First-principles data

When gaseous AlCl2(NH3)⁻ (singlet, in loosely held pieces, anion of: amminedichloroaluminium) is calculated with ωB97X-D3(BJ), the Hirshfeld partial charge on aluminum is -0.12 e and the Hirshfeld partial charge on each chlorine atom is -0.40 e.

When gaseous AlMe(OEt)⁺ (singlet, cation of: ethoxo(methyl)aluminium) is calculated with ωB97X-D3(BJ), the Hirshfeld partial charge on aluminum is 0.99 e, the Hirshfeld charge on the CH₃ ligand is 0.06 e and the net charge on the OC2H5 ligand from Hirshfeld population analysis is -0.05 e.

When gaseous Al(MeCp)Me (name: methyl(methylcyclopentadienyl)aluminium) is calculated with ωB97X-D3(BJ), the Hirshfeld partial charge on aluminum is 0.27 e, the methylcyclopentadienyl ligand charge (Hirshfeld) is -0.07 e, the Hirshfeld charge on the CH₃ ligand is -0.20 e, the Hirshfeld Nα − Nβ for the Al atom is 0.68, the sum of Hirshfeld atomic spin populations over the methylcyclopentadienyl (MeCp) ligand is 0.15 and the spin population on the CH₃ ligand from Hirshfeld analysis is 0.17.

We ran ωB97X-D3(BJ) on gaseous AlBr3(NHMe2)⁺ (doublet, cation of: tribromo(dimethylamine)aluminium) and found that its Hirshfeld partial charge on aluminum is 0.41 e, its minimum Hirshfeld charge on a single Br atom is -0.09 e, its maximum Br partial atomic charge (Hirshfeld) is 0.10 e, its Hirshfeld charge on the dimethylamine ligand is 0.48 e, its Hirshfeld Nα − Nβ for the Al atom is 0.01 and its minimum Hirshfeld spin population on any Br atom is 0.00.

When gaseous Al(CH2Ph)Cl2⁺ (doublet, cation of: (benzyl)dichloroaluminium) is calculated with ωB97X-D3(BJ), the Hirshfeld partial charge on aluminum is 0.60 e, the Hirshfeld charge on the benzyl ligand is 0.65 e, the Hirshfeld partial charge on each chlorine atom is -0.12 e, the Hirshfeld Nα − Nβ for the Al atom is 0.08, the Hirshfeld spin population on the benzyl ligand is 0.90 and the Hirshfeld spin population per Cl atom is 0.01.

We ran ωB97X-D3(BJ) on gaseous AlMe2(OiPr)⁻ (doublet, anion of: isopropoxodimethylaluminium (DMAI)) (remark: the ion is at best metastable) and found that its Hirshfeld partial charge on aluminum is 0.12 e, its Hirshfeld charge per methyl ligand is -0.34 e, its Hirshfeld charge q(OiPr) is -0.43 e, its Hirshfeld Nα − Nβ for the Al atom is 0.73, its lowest Hirshfeld ligand spin population ρs(CH3) is 0.08 and its highest Hirshfeld spin population on one methyl ligand is 0.10.

We ran ωB97X-D3(BJ) on gaseous AlMe2(SiH3)⁺ (doublet, cation of: dimethyl(silyl)aluminium) and found that its Hirshfeld partial charge on aluminum is 0.70 e, its Hirshfeld charge per methyl ligand is -0.03 e, its Hirshfeld charge of the silyl group is 0.36 e, its Hirshfeld Nα − Nβ for the Al atom is 0.23, its Hirshfeld spin density on each methyl ligand is 0.08 and its Hirshfeld spin on the silyl ligand is 0.61.

We ran ωB97X-D3(BJ) on gaseous AlMe2(OiPr) (name: isopropoxodimethylaluminium (DMAI)) and found that its Hirshfeld partial charge on aluminum is 0.61 e, its Hirshfeld charge per methyl ligand is -0.18 e and its Hirshfeld charge q(OiPr) is -0.25 e.